Computed values

[r2SCAN] TiO2 [I41/amd], anatase structure, in shear on (001) along [010], other stresses relaxed: distance between the Ti-O neighbours that the load stretches most (at 0% shear strain) = 1.986 Å, distance between the Ti-O neighbours that the load stretches most (at 1.4% shear strain) = 1.987 Å, distance between the Ti-O neighbours that the load stretches most (at 3.5% shear strain) = 1.990 Å, distance between the Ti-O neighbours that the load stretches most (at 7% shear strain) = 2.007 Å, distance between the Ti-O neighbours that the load stretches most (at 10.5% shear strain) = 2.037 Å, distance between the Ti-O neighbours that the load stretches most (at 14% shear strain) = 2.078 Å